Calculated properties

Task: estimate the r²SCAN result for tetragonal Mn₃FeCo₄ [P4/mmm].
Answer: magnetic moment 2.1 μ_B/atom